- NaGaZr2O6 (P4/mmm): GGA-PBEsol DOS within ~0.2 eV of E_F 0.494 states/eV per atom
- YSc2InN4 (Pmmm), +3% biaxial strain in the (100) plane: GGA-PBEsol a 3.231 angstrom, b 4.811 angstrom, c-axis length 6.661 angstrom, theoretical density 5.607 g/cc, ⟨d_NN⟩ 2.309 angstrom, shortest bond length from N to its first coordination sphere 2.292 angstrom
- LaYO3 (P3m1), +2.4% uniaxial strain along [1-100]: SevenNet-0 (machine-learned potential) energy difference ΔE with respect to the unstrained lattice -0.305 meV atom⁻¹, uniaxial tensile stress (negative in compression) -0.005 GPa
- ThAu (Cmcm): r²SCAN a 3.852 angstrom, b 11.81 angstrom, c-axis length 4.587 angstrom, theoretical density 13.66 g/cc, ⟨d_NN⟩ 3.018 angstrom, shortest bond length from Au to its first coordination sphere 2.926 angstrom
- fcc In: GGA-PBEsol (remark: doubtful) ⟨v_F⟩ 13.78 10⁵ m/s
- MnCo4 (R-3m): GGA-PBEsol (remark: doubtful) DOS within ~0.2 eV of E_F 1.450 states/eV per atom, spin polarization near the Fermi level -20.18 %, highest spin magnetic moment among all atomic sites 1.491 Bohr magnetons
- Ba2Zr2N3F3 (P-4m2): GGA-PBE computed direct band gap 1.797 eV
- B2NSb (P3m1): LDA DOS within ~0.2 eV of E_F 0.246 states/eV per atom
- FeIr2Ni (P4/mmm): GGA-PBE (remark: not the ground state) atomic volume 12.9 Å³/atom
- Y2BiP3 (P-6m2): PET-MAD-S 1.6 (machine-learned potential) atomic volume 24.2 Å³/atom
- TaNbO5 (Pmc21), -4.5% uniaxial strain along [100]: GGA-PBEsol atomic volume 12.0 Å³/atom
- Al3Sb2Bi (I-4m2): GGA-PBE hole effective mass m_h* harmonically averaged over directions 0.096 m_e, G_VRH 26.79 GPa, Young's modulus E in the Hill approximation 67.26 GPa, elastic stiffness constant C11 86.76 GPa, elastic stiffness constant C12 17.78 GPa
- PbCaHf2O6 (Pmm2): GGA-PBEsol hole effective mass m_h* harmonically averaged over directions 1.024 m_e
- β-Ga2O3 (C2/m), +4.5% biaxial strain in the (001) plane: GGA-PBEsol d_max from Ga to its first coordination shell 2.135 angstrom, ε_zz (z normal to the (001) plane) -2.451 %
- InGaAl2P4 (P1): GGA-PBEsol theoretical density 3.499 g/cc, ⟨d_NN⟩ 2.378 angstrom, a 7.547 angstrom, b 7.548 angstrom, c-axis length 7.852 angstrom
- Tl (P63/mmc): LDA bulk resistivity × MFP, c direction 8.483 10⁻¹⁶ Ω m²
- Mg2ZnO3 (P-3m1): B3LYP computed direct band gap 5.485 eV
- InGaAsSb (P2221): GGA-PBE atomic volume 29.8 Å³/atom
- BaSrIrO4 (I4mm): LAK (remark: doubtful) highest spin magnetic moment among all atomic sites 0.642 Bohr magnetons
- half-Heusler YAuSn (F-43m): GGA-PBEsol G_VRH 44.65 GPa, Young's modulus E in the Hill approximation 115.1 GPa, elastic stiffness constant C11 144.4 GPa, elastic stiffness constant C12 64.51 GPa, elastic stiffness constant C44 48.09 GPa, VRH Poisson's ratio 0.289
- AlGaB2N4 (Amm2): r²SCAN atomic volume 8.2 Å³/atom
- Sn2FeTaO6 (P4/mmm): LAK (remark: not the ground state) DOS within ~0.2 eV of E_F 0.029 states/eV per atom, spin polarization near the Fermi level -20.48 %, highest spin magnetic moment among all atomic sites 4.193 Bohr magnetons
- Cd3Zn3SSe5 (P3m1): LAK computed E_gap 1.56 eV
- MgGe2HfO5 (P3m1), at 0.5 GPa: rVV10 atomic volume 15.1 Å³/atom
- GaB3N2As2 (Pmm2): rVV10 ΔH_f 0.15 eV/atom
- Nb3VO8 (C222): SevenNet-0 (machine-learned potential) (remark: doubtful: it relaxed to a cell whose proportions differ from the given one's by over 8%) atomic volume 13.5 Å³/atom
- Sb2POCl (P4/nmm): LDA atomic volume 19.9 Å³/atom
- WCrB8 (C2/m), -4.5% biaxial strain in the (100) plane: LDA DOS within ~0.2 eV of E_F 0.102 states/eV per atom
- CdZn2SSe2 (Cm), -1% uniaxial strain along [100]: GGA-PBE energy difference ΔE with respect to the unstrained lattice 0.653 meV atom⁻¹, uniaxial tensile stress (negative in compression) -0.798 GPa
- RuO4 (C2/c), at 2 GPa: rev-vdW-DF2 computed E_gap 2.19 eV
- Rb2AgInCl6 double perovskite: GGA-PBEsol (remark: doubtful) hole effective mass m_h* harmonically averaged over directions 0.592 m_e
- Zn2Ga3AlO8 (R-3m), +1.5% biaxial strain in the (0001) plane: PBE0@PBE computed direct band gap 5.197 eV